| Crystal | Space group | Case | Theory | Remark | Result |
|---|---|---|---|---|---|
| Ac4SbTe7 | P-4m2 | - | r2SCAN+rVV10 | - | volume 34.2 A^3/atom |
| KInO2 | Fd-3m | - | r2SCAN | - | net magnetization 0.00 μB per atom |
| ordered Na0.5Li0.5Cl | P4/mmm | - | r2SCAN | - | formation energy from the elements -2.05 eV/atom |
| CaHg2O2 | R-3m | - | r2SCAN+rVV10 | - | volume 19.1 A^3/atom |
| AgSn4Sb4P | R3m | - | a learned potential, which relaxed it where DFT didn't | - | MLIP-relaxed volume 25.55 A^3/atom; formation energy E_f from a purely MLIP-based relaxation 0.054 eV/atom; energy relative to competing phases after MLIP-only relaxation 90 meV atom⁻¹ |
| YAsSe | P4/nmm | - | r2SCAN | - | volume 22.3 A^3/atom |
| BaY3Zn4Se2 | R-3m | - | r2SCAN | - | root mean square Fermi velocity 4.10 10⁵ m/s; middle plasma frequency divided by the lowest 1.9 |
| Rb2Nb3Sn5I | P-6m2 | - | r2SCAN | - | ρ 4.92 g/cm3; cohesive energy per atom 3.84 eV/atom; D(EF) 0.435 per eV per atom |
| K6CdO4 | P63mc | - | r2SCAN with independent particles and HSE06's gap, at long wavelengths | - | long-wavelength birefringence in the independent-particle approximation 0.004; independent-particle refractive index in the long-wavelength limit 1.76 |
| β-hafnium nitride bromide | R-3m | - | r2SCAN | - | optical permittivity ε_opt 5.30 |
| strontium digallide | Imma | - | r2SCAN | - | ρ 5.37 g/cm3; energy relative to competing phases 49 meV atom⁻¹; cohesive energy per atom 3.04 eV/atom; D(EF) 0.15 per eV per atom |
| zinc telluride | - | - | r2SCAN+rVV10 | - | averaged effective mass of the heavier carrier type (electron or hole) 0.49 m0 |
| Rb2PbGeBr6 | Pc | - | r2SCAN | - | energy relative to competing phases 7 meV atom⁻¹ |
| Na2Zn(N3)4 | I-42m | - | HSE06, on the structure from r2SCAN, of the electrons alone, at long wavelengths | - | HSE06-calculated refractive-index anisotropy Δn 0.434; refractive index from the HSE06 hybrid functional 1.590 |
| ScTeI | P21/m | - | r2SCAN+D4 | - | electron density-of-states effective mass 2.79 m0; minimum energy separation to the next conduction band for states near the CBM 0.00 eV; minimum directional electron effective mass 0.88 m0; largest principal value of the conduction-band effective mass tensor 5.95 m0; energy of the next band above the CBM at the same k-point, relative to the CBM 0.06 eV; hole DOS mass 1.21 m0 |
| indium sulfide | I41md | element: In | PBEsol, harmonic | - | PBEsol rms displacement of In along one axis at 298 K 0.157 angstrom |
| LiMgAs | F-43m | - | r2SCAN+rVV10 with independent particles and r2SCAN+rVV10's gap, where absorption reaches 1 per μm | by direct transitions alone, 0.71 eV above the indirect gap | absorption onset (α = 1 μm⁻¹) 2.42 eV |
| Pb2WO5 | C2/m | - | r2SCAN | - | energy separation to the next band at the valence band maximum 0.35 eV; minimum energy separation to the next conduction band for states near the CBM 0.55 eV; minimum splitting between the top two valence bands near the VBM 0.22 eV |
| BaRu2Ge2 | Fddd | - | r2SCAN | - | integrated solar absorptance A_sol of an optically flat surface 53 %; plasmonic quality factor −ε1/ε2 at 633 nm 0.00; reflectance at 633 nm 44 %; daylight transmittance at a film thickness of 10 nm 26 %; reflectance difference between polarizations at 633 nm 14 points; ratio of the two largest principal plasma energies (smaller/larger) 0.87 |
| NaAg3S2 | Fd-3m | - | r2SCAN with independent particles and HSE06's gap, where absorption reaches 1 per μm | 0.49 eV above the gap | absorption onset (α = 1 μm⁻¹) 2.44 eV |
| Mg3TiN3F | R3m | temperature: 300 | r2SCAN | - | κL along the highest-κ direction at 300 K (r2SCAN, BTE) 10.39 W/m·K; worst-direction phonon thermal conductivity kph at 300 K (Boltzmann transport, r2SCAN) 9.46 W/m·K; κL anisotropy (max/min) at 300 K from the r²SCAN phonon BTE 1.10; directionally averaged lattice thermal conductivity κl at 300 K for a monoisotopic composition (Peierls–Boltzmann equation, r2SCAN) 9.94 W/m·K; mean fractional phonon linewidth ⟨Γ/ω⟩ at T = 300 K from r²SCAN 2.2 %; fractional contribution of intermode tunnelling to κph at T = 300 K from the phonon Boltzmann equation in r2SCAN 6 % |
| D024 TiPt3 | P63/mmc | - | r2SCAN, from the Fermi surface | - | mean plasma energy ħω_p 1.55 eV |
| Li3AuSe2 | R-3c | - | r2SCAN, of the electrons alone, at long wavelengths | - | refractive index anisotropy (Δn) 0.577; index of refraction 2.430 |
| CaMgTi2O6 | P42mc | - | DD-r2SCANH | - | DD-r2SCANH minimum direct gap minus fundamental gap 0.02 eV |
| ScNi2Si2 | I4/mmm | - | r2SCAN, from the Fermi surface | - | mean plasma energy ħω_p 5.06 eV |
| DyGeBO5 | P31 | - | PBEsol | - | lowest eigenvalue of the piezoelectric strain tensor d_3jk (field along polar axis 3) -0.3 pC/N; max. thickness-shear k² 3.1 %; highest e31,f of a substrate-clamped film 0.68 C/m²; (e31,f²/ε)_max 4.6 GPa |
| TlTa2Te4 | R-3m | - | r2SCAN+rVV10 | - | ρ 8.86 g/cm3; energy relative to competing phases 71 meV atom⁻¹; cohesive energy per atom 4.49 eV/atom; D(EF) 0.59 per eV per atom |
| CeSiO4 | I41/amd | - | HSE06 | - | calculated minimum direct band gap 3.23 eV |
| w-boron nitride | P63mc | - | r2SCAN | - | net magnetization 0.00 μB per atom |
| RbKPdP2 | Cmcm | - | r2SCAN | - | ρ 3.59 g/cm3; energy relative to competing phases -12 meV atom⁻¹; cohesive energy per atom 3.14 eV/atom |
| Ba3Ga3VSi2O14 | P321 | - | r2SCAN | - | volume 13.8 A^3/atom |
| TbNi2Ge2 | I4/mmm | - | PBEsol, quasi-harmonic to first order | - | αL (directional mean, 300 K, PBEsol) 11.6 ×10⁻⁶ K⁻¹; linear thermal expansivity α averaged from 300 K to 1000 K using the PBEsol functional 12.2 ×10⁻⁶ K⁻¹; mode-averaged Grüneisen parameter at 300 K calculated with the PBEsol functional 1.80; thermal pressure coefficient αK_T at 300 K (PBEsol) 4.54 MPa/K |